| Crystal | Case | Theory | Remark | Result |
|---|---|---|---|---|
| non-crystalline In–Ga–Zn oxide with [In]:[Ga]:[Zn] = 2:1:2 | Zn atom (bonded to 4 O; 3.38 Å from the defect) at an O vacancy holding one H (charge -1; as H on metal; the missing O was bonded to 3 In and 1 Ga; nearest metals Ga at 1.6 Å, In at 2.2 Å, In at 2.4 Å, In at 2.5 Å and Ga at 3.4 Å) | HSE06 on r²SCAN geometries | such values missed their lab check; a learned potential made the glass; the structure isn't a minimum in HSE06; it may ionize in a larger cell; metals trap two of the electrons, and in HSE06 such forms are almost never as stable as charge +1; the sign means little, as η is near 1 | ⁶⁷Zn quadrupolar coupling constant C_Q -19.2 MHz |
| gallium zinc oxide (amorphous, 5 Ga per 1 Zn) | Zn atom (bonded to 4 O at 1.89 to 2.24 Å), pristine, quenched model 1 | LAK on r²SCAN geometries | such values missed their lab check; a learned potential made the glass | ⁶⁷Zn quadrupolar coupling constant C_Q 36.9 MHz |
| amorphous InGaZnO4 of low density (5.24 g/cm³) | Zn atom (bonded to 4 O at 1.90 to 2.06 Å), defect-free, quenched sample 5 | r2SCAN meta-GGA | such values missed their lab check; a learned potential made the glass | ⁶⁷Zn quadrupolar coupling constant C_Q -23.1 MHz; η (EFG) 0.44 |
| non-crystalline In–Ga–Zn oxide with [In]:[Ga]:[Zn] = 1:1:4 | Zn atom (bonded to 3 O; to 4 O without the defect; 1.94 Å from the defect) at an O vacancy (charge 0; the missing O was bonded to 4 Zn; nearest metals Zn at 1.7 Å, Zn at 1.9 Å, Zn at 1.9 Å, Zn at 3.0 Å and In at 3.4 Å) | HSE06 on r²SCAN geometries | such values missed their lab check; a learned potential made the glass; the sign means little, as η is near 1 | ⁶⁷Zn quadrupolar coupling constant C_Q -19.3 MHz |
| gallium zinc oxide (amorphous, 2 Ga per 1 Zn) | Zn atom (bonded to 4 O; 3.20 Å from the defect) at an O vacancy holding one H (charge +1; as H on metal; the missing O was bonded to 2 Ga and 2 Zn; nearest metals Ga at 1.8 Å, Zn at 2.1 Å, Ga at 2.4 Å, Zn at 2.6 Å and Ga at 3.4 Å) | r2SCAN meta-GGA | such values missed their lab check; a learned potential made the glass | ⁶⁷Zn quadrupolar coupling constant C_Q 32.9 MHz; η (EFG) 0.40 |
| non-crystalline In–Ga–Zn oxide with [In]:[Ga]:[Zn] = 2:2:1 | Zn atom (bonded to 5 O; to 4 O without the defect; 3.06 Å from the defect) at interstitial H (charge -1; as H on metal; nearest metals Ga at 1.6 Å, In at 1.9 Å, Ga at 2.7 Å, Zn at 3.1 Å and Ga at 3.2 Å) | HSE06 on r²SCAN geometries | such values missed their lab check; a learned potential made the glass; usually not the lowest form at this charge | ⁶⁷Zn quadrupolar coupling constant C_Q 23.0 MHz |
| non-crystalline In–Ga–Zn oxide with [In]:[Ga]:[Zn] = 2:1:1 | Zn atom (bonded to 4 O at 1.92 to 2.06 Å), pristine, quenched model 2 | HSE06 on r²SCAN geometries | such values missed their lab check; a learned potential made the glass | ⁶⁷Zn quadrupolar coupling constant C_Q -15.7 MHz |
| indium zinc oxide (amorphous, 1 In per 2 Zn) | Zn atom (bonded to 4 O; 3.58 Å from the defect) at interstitial H (charge -1; as H on metal; nearest metals Zn at 1.6 Å, In at 2.0 Å, Zn at 2.3 Å, Zn at 2.8 Å and In at 3.3 Å) | r2SCAN meta-GGA | such values missed their lab check; a learned potential made the glass; usually not the lowest form at this charge | ⁶⁷Zn quadrupolar coupling constant C_Q 23.5 MHz; η (EFG) 0.49 |
| amorphous In-Zn oxide (In:Zn = 1:3) | Zn atom (bonded to 5 O at 2.02 to 2.36 Å), defect-free, quenched sample 2 | LAK on r²SCAN geometries | such values missed their lab check; a learned potential made the glass | ⁶⁷Zn quadrupolar coupling constant C_Q 16.0 MHz |
| gallium zinc oxide (amorphous, 1 Ga per 5 Zn) | Zn atom (bonded to 5 O at 1.95 to 2.31 Å), pristine, quenched model 2 | r²SCAN with semicore states | such values missed their lab check; a learned potential made the glass; the sign means little, as η is near 1 | ⁶⁷Zn quadrupolar coupling constant C_Q -13.5 MHz |
| indium zinc oxide (amorphous, 1 In per 5 Zn) | Zn atom (bonded to 4 O at 1.94 to 2.04 Å), pristine, quenched model 2 | r2SCAN meta-GGA | such values missed their lab check; a learned potential made the glass | ⁶⁷Zn quadrupolar coupling constant C_Q -17.2 MHz; η (EFG) 0.89 |
| non-crystalline In–Ga–Zn oxide with [In]:[Ga]:[Zn] = 3:1:2 | Zn atom (bonded to 4 O; to 5 O without the defect; 3.85 Å from the defect) at an O vacancy holding two H (charge 0; as two H on metals; the missing O was bonded to 2 In, 1 Ga and 1 Zn; nearest metals In at 2.1 Å, In at 2.1 Å, Ga at 2.3 Å, Zn at 2.8 Å and Ga at 3.3 Å) | r2SCAN meta-GGA | such values missed their lab check; a learned potential made the glass; includes a lasting rearrangement of the glass | ⁶⁷Zn quadrupolar coupling constant C_Q -22.7 MHz; η (EFG) 0.43 |